Computed values

Calculations on an unsupported 0.63-nm-thick nanosheet with (110) faces, made of AlRu (Pm-3m) (thickness: 3 atomic layers, adsorbate: Cl (ordered, top side only), coverage: 7.9 atoms/nm²) with RPBE on rescaled r2SCAN geometries (remark: this method missed its lab check on elements' work functions) yield a (Φ_top + Φ_bottom)/2 of 4.57 eV.

With CCSD(T)//ωB97X-D3(BJ), we obtain for the gas-phase DI channel e⁻ + CH2FI → 2e⁻ + CH2F⁺ + I a thermochemical threshold Eth(0 K) of 11.21 eV.

With LAK on r2SCAN geometries, we obtain for an In atom (bonded to 6 O; 2.70 Å from the defect) at interstitial H (charge -1; as a hydroxyl; nearest metals Ga at 2.4 Å, Ga at 2.5 Å, In at 2.7 Å, In at 2.7 Å and Ga at 2.7 Å) in amorphous In-Ga-O with In:Ga = 1:1 (remark: such values missed their lab check, which had only other elements; a learned potential made the glass; metals trap two of the electrons, and in HSE06 such forms are almost never as stable as charge +1; includes a lasting rearrangement of the glass) a ¹¹⁵In nuclear quadrupole coupling constant (C_Q) of -362 MHz.

With rev-vdW-DF2, we obtain for the reaction SiN(CH3)2* → N(CH3)2* + Si* on Si-terminated IrSi(011) (axes b < a < c) a N-Si separation at the saddle point for the dissociating bond of 2.52 angstrom, a ν_imag of the transition state (magnitude, slab frozen) of 93 cm^-1, a net Bader charge of the adsorbate at the transition state of 0.07 e and a zero-point energy correction to the forward activation energy of -0.03 eV.

Calculations on an O atom (bonded to 2 Ga and 1 Zn; 3.86 Å from the defect) at interstitial H (charge +1; as a hydroxyl; nearest metals Zn at 2.3 Å, Ga at 2.4 Å, Zn at 2.6 Å, Zn at 2.8 Å and Ga at 3.1 Å) in amorphous Ga-Zn oxide (Ga:Zn = 2:1) with HSE06 on r2SCAN geometries (remark: such values missed their lab check; a learned potential made the glass) yield a ¹⁷O NMR quadrupolar coupling parameter C_Q of 4.74 MHz.

With DFT (r2SCAN), we obtain for an In atom (neighbours O at 2.03, 2.08, 2.13, 2.19 and 2.29 Å; nearest metal In at 3.03 Å; 4.98 Å from the defect) at an O vacancy holding one H (charge 0; as H on metal; the missing O was bonded to 3 In and 1 Zn; nearest metals Zn at 2.1 Å, In at 2.1 Å, In at 2.2 Å, In at 2.4 Å and In at 3.4 Å) in amorphous In-Zn-O with In:Zn = 5:1 (remark: a learned potential made the glass; it may ionize in a larger cell; this form is never the stable one in HSE06) a s-orbital spin population in the atom's PAW sphere of 0.001 electrons, a p-orbital spin population in the atom's PAW sphere of 0.001 electrons and a d contribution to the atomic spin moment inside the PAW sphere of 0.003 electrons.

With RPBE//r2SCAN+rVV10, we obtain for the reaction Ni* + 2 Cl* + 2 CH3CN(g) → Ni vacancy + NiCl2(CH3CN)2(g) at a top Ni atom (originally bonded to 5 Cl) on NiCl2(10-14) surface (in-plane supercell area: 1.44 nm2) (remark: not checked against measurements; another spin state is close in energy) an energy change of the overall reaction per etched atom of 0.50 eV.

Calculations on an O atom (bonded to 3 In and 1 Zn; 2.93 Å from the defect) at an O vacancy (charge 0; the missing O was bonded to 3 In; nearest metals In at 1.4 Å, In at 2.1 Å, In at 2.4 Å, In at 3.3 Å and In at 3.3 Å) in amorphous In-Zn-O with In:Zn = 2:1 with HSE06 on r2SCAN geometries (remark: such values missed their lab check; a learned potential made the glass) yield a ¹⁷O NMR quadrupolar coupling parameter C_Q of -2.57 MHz.

With HSE06 on r2SCAN geometries, we obtain for an In atom (neighbours O at 2.06, 2.10, 2.13, 2.18 and 2.21 Å; nearest metal Zn at 3.09 Å; 2.35 Å from the defect) at an O vacancy (charge +1; the missing O was bonded to 2 In, 1 Ga and 1 Zn; nearest metals Zn at 2.2 Å, In at 2.3 Å, In at 2.3 Å, Ga at 2.5 Å and Zn at 3.3 Å) in amorphous InGaZnO4 (remark: not checked against measurements; a learned potential made the glass; the structure isn't a minimum in HSE06; it may ionize in a larger cell; this method's Ga and In couplings were 30 to 70% too small in two measured radicals; the isotropic part lacks core polarization; this form is never the stable one in HSE06) an isotropic hyperfine parameter a for In-115 of 117 MHz, a smallest-magnitude eigenvalue of the In-115 hyperfine matrix of 115 MHz, a second-strongest principal hyperfine coupling to the indium-115 nucleus of 116 MHz and a ¹¹⁵In A-tensor principal value (largest by absolute value) of 119 MHz.

Calculations on Al_i in Si2W (I4/mmm) with optB86b-vdW on r2SCAN geometries (remark: not checked against measurements; may not be converged with the cell's size; it pushes an atom of Si off its site) yield a solution energy of Al relative to bulk Al of 5.65 eV.

Calculations on the intermediate in the aqueous cleavage of the Ge-Ge bond of GeH2(GeH3)-GeH3 (a cluster model of germanium) by water (3 further explicit waters, in pure water, direct path with no adduct; at this point: with the bond broken and a new group on the center) with B3LYP-D4/C-PCM yield a Ge–Ge_LG distance (LG: leaving group) of 4.295 angstrom, a Ge-O bond length (entering group) of 1.905 angstrom and an angle between the newly formed bond and the leaving-group bond of 42 degrees.

With transition-state theory on r2SCAN+rVV10, we obtain for the etch step CH3Cl(g) → CH3 (on 1 O) + Cl (on 1 Ti) (CH3Cl breaking its C-Cl bond) on bare anatase TiO2(001) (in-plane supercell area: 1.28 nm2) (remark: not checked against measurements) a log10 of the rate of passing over the activation barrier in s⁻¹ per available site, gas reactant at 1 Torr, 25 °C of -3.0, a log10 of the rate of passing over the activation barrier in s⁻¹ per available site, gas reactant at 1 Torr, 250 °C of -1.0, a log10 of the rate of passing over the activation barrier in s⁻¹ per available site, gas reactant at 1 Torr, 600 °C of 0.3, a log10(k/s⁻¹) from the adsorbed state at 25 °C of -1.9, a log10(k/s⁻¹) from the adsorbed state at 250 °C of 4.1 and a log10(k/s⁻¹) from the adsorbed state at 600 °C of 7.3.

Calculations on the gas-phase dissociative ionization e⁻ + Mo(NtBu)Br → Mo(NtBu) + Br⁺ + 2 e⁻ with r2SCAN-D4//ωB97X-D3(BJ) (remark: not checked against measurements; a ground state's spin is unsure) yield a thermochemical threshold Eth(0 K) of 16.68 eV.

Calculations on N_O–v_Al in sapphire (Al2O3) (charge -3, spin 1/2, about C1 symmetry, nucleus: Al with 1 N at 1.83 Å and 5 O at 1.86 to 1.99 Å, 1.83 Å from the atom with the most spin) with hybrid DFT (HSE06) yield an e²qQ/h of ²⁷Al of -11.2 MHz, a ηQ of 0.15, a Voronoi spin population of the atom of 0.003 electrons, a s-orbital spin population in the atom's PAW sphere of -0.004 electrons, a p-orbital spin population in the atom's PAW sphere of -0.003 electrons and an integrated d spin density inside the atomic PAW sphere of 0.004 electrons.

Calculations on a ligand-transfer intermediate in the gas-phase reaction B(CH3)3 + BH3 → BH(CH3)2 + BH2CH3 (singlet, with both the reactant and the product bonds) with ωB97X-D3(BJ) yield a scissile B–C bond distance of 1.81 angstrom, a Mayer bond order of the B–C bond broken in the reaction of 0.58, a scissile B–H bond distance of 1.29 angstrom, a Mayer bond order of the B–H bond broken in the reaction of 0.50, a B-H internuclear distance for the bond formed in going from reactants to products of 1.34 angstrom and a Mayer bond index of the B-H bond that the reaction creates of 0.44.

With RPBE+D4, we obtain for Rh self-diffusion along the coincidence interface of Rh(111) with two sheets of graphene (13:16 surface unit cell match, twist angle 13.9°, graphene strain -1.6% and -1.6%) (remark: the same calculation in r2SCAN missed its lab check; an idealized interface; its dispersion energy is unsure) a Rh vacancy migration energy along [-101] of 1.42 eV, a Rh vacancy migration energy along [1-21] of 1.42 eV, a rhodium self-interstitial migration barrier, [-101] direction of 0.61 eV and a rhodium self-interstitial migration barrier, [1-21] direction of 0.61 eV.

Calculations on interstitial H in amorphous In2O3 (180-atom sample no. 6) with DFT (r2SCAN) (remark: a learned potential made the glass; not checked against measurements) yield an arithmetic mean of the energies at all O sites, relative to the lowest-energy form found, at charge +1 of 0.96 eV and a standard deviation of the O-site energies, all sites, +1 charge state of 0.40 eV.

With r2SCAN with HSE06 band edges, we obtain for Cu_C in 4H-CSi (Wyckoff 2a site with 4 Si neighbours, mean distance 1.89 Å, chemical potentials set to the elemental phases) (remark: not checked against measurements) a ΔHf (EF = E_VBM + Eg/2) of 6.30 eV and a most stable charge state with the Fermi level at midgap of 1 e.

Calculations on MoOF2 adsorbed on Mo(111) with RPBE//rev-vdW-DF2 (remark: the same calculation in rev-vdW-DF2 missed its lab check on binding energies) yield a Gibbs adsorption energy within the harmonic approximation at 200 °C and 10 Pa of -3.14 eV, a Gibbs adsorption energy within the harmonic approximation at 300 °C and 10 Pa of -2.84 eV and a Gibbs adsorption energy within the harmonic approximation at 400 °C and 10 Pa of -2.54 eV.

Calculations on the 28 In atoms in amorphous In-Ga-Zn-O (In:Ga:Zn = 2:2:1) (pristine structure from quench run 5) with r2SCAN with semicore states (remark: such values missed their lab check, which had only other elements; a learned potential made the glass) yield an overall mean magnitude of the ¹¹⁵In NMR quadrupolar coupling C_Q of 208 MHz, a mean indium-115 quadrupolar coupling magnitude C_Q for the 16 atoms with 5 oxygen nearest neighbours of 231 MHz and a mean indium-115 quadrupolar coupling magnitude C_Q for the 12 atoms with 6 oxygen nearest neighbours of 178 MHz.

Calculations on Lu-substituted wurtzite GaN (8.33% cation-site substitution) (fully relaxed Ga44Lu4N48 supercell, one special quasi-random structure) with DFT (LDA) (remark: not checked against measurements) yield a static dielectric constant in the c-plane, strain-clamped of 10.01 and an ε∥(0) for E ∥ c at fixed strain of 11.28.

With rev-vdW-DF2, we obtain for Pt(cod) adsorbed on Si-terminated PtSi(011) (axes b < a < c) (cod: 1,5-cyclooctadiene) a q_ads (Bader) of -0.20 e, an adsorbate-induced work function change, one adsorbate per 1.58 nm² of -1.00 eV and a largest harmonic frequency of the adsorbed species of 3062 cm^-1.

Calculations on the ledge along [3-31] on the (110)-oriented surface of MoSi2 (C11b structure, unreconstructed, one layer high, from the vicinal (2 1 -3) surface with terraces 3.4 Å wide) with DFT (PBEsol) (remark: such dipoles came out smaller than the few measured ones) yield a step-edge dipole p_step per unit cell along the step (positive if the work function drops) of 0.008 D.

Calculations on monoclinic P21/c Hf0.5Zr0.5O2 with 18.8% cation-site Bi doping and 4.69% of O sites vacant for charge compensation (fully relaxed Hf13Zr13Bi6O61 supercell, one special quasi-random structure) with r2SCAN+rVV10 yield an angle between the a and c axes of the monoclinic cell (β) of 98.0 degrees and an average volume per cation of 36.43 Å^3.